DFT results

MoI2* → MoI* + I* on the Mo/Si-terminated (110) surface of tetragonal MoSi2 by harmonic transition-state theory on RPBE//rev-vdW-DF2 (remark: the saddle has no imaginary mode on a rigid slab) => log10(k_f/s⁻¹) at 200 °C 4.4, log10(k_f/s⁻¹) at 300 °C 5.8, log10(k_f/s⁻¹) at 400 °C 6.8, log10 k_b (s⁻¹ per site, unit coverages) at 300 °C 10.9
amorphous ternary oxide containing indium and zinc in a mole ratio of 1 to 2, In atom (bonded to 6 O; 3.71 Å from the defect) at an O vacancy with two H 4.1 and 4.2 Å away (charge 0; as two H on metals; the missing O was bonded to 4 In; the metals nearest to the vacant site are In at 2.3 Å, In at 2.6 Å, In at 2.6 Å, In at 2.8 Å and Zn at 3.0 Å) by r2SCAN meta-GGA (remark: such values missed their lab check, which had only other elements; a learned potential made the glass) => ¹¹⁵In NQCC (C_Q) 98 MHz, EFG asymmetry parameter η 0.34